DFT results

In3GaScAlP6 (space group C2)
functional: rSCAN
remark: doubtful: it includes the strain energy of another functional's geometry
formation energy: -0.57 eV/atom

AgCuBa2As2 (space group No. 38)
functional: HSE06
formation energy: -0.83 eV/atom

NiAs-type ScTe (space group P63/mmc)
functional: PBEsol
formation energy: -1.23 eV/atom

ordered ZrS0.5SeTe0.5 (space group No. 8), nanosheet, 1 ML
functional: r²SCAN+D3(BJ)
formation energy: -1.43 eV/atom

Pd2Au2Ag3 (space group C2/m)
functional: SCAN+rVV10
remark: doubtful: it includes the strain energy of another functional's geometry
formation energy: -0.11 eV/atom

Cu2GeSTe2 (space group Imm2)
functional: r²SCAN+SOC
remark: doubtful: it includes the strain energy of another functional's geometry
formation energy: -0.18 eV/atom

InZnPtBa (space group No. 160)
functional: r2SCAN
formation energy: -0.64 eV/atom

LuAlSi (space group Cmcm)
functional: HSE06
remark: doubtful: it includes the strain energy of another functional's geometry
formation energy: -0.64 eV/atom